Simulation summary

[PBEsol] Hg2As3I (C2/c) (remark: doubtful: it includes the strain energy of another functional's geometry): ΔHf = -0.1 eV per atom
[r²SCAN] monoclinic Ca2HfZrTe6 (P21/c) (remark: doubtful: it includes the strain energy of another functional's geometry): ΔHf = -1.3 eV per atom
[SevenNet-l3i5 (machine-learned potential)] trigonal TiWCN (P3m1): ΔHf = -0.7 eV per atom
[RPBE] Ag2CuSn (Pmmn): ΔHf = 0.1 eV per atom
[MACE-MPA-0 (machine-learned potential)] monoclinic Ni3Au2Ag3Sn4 (P2/m) (remark: doubtful: it relaxed to a cell whose proportions differ from the given one's by over 8%): ΔHf = 0.0 eV per atom
[r2SCAN+D3(BJ)] triclinic Zr4Se5S3 (P1): ΔHf = -1.6 eV per atom
[SevenNet-0+D3(BJ) (machine-learned potential)] GaAlSbAs (Cm): ΔHf = -0.2 eV per atom
[rev-vdW-DF2] trigonal ScNbS2Se2 (P3m1) (remark: doubtful: it includes the strain energy of another functional's geometry): ΔHf = -1.1 eV per atom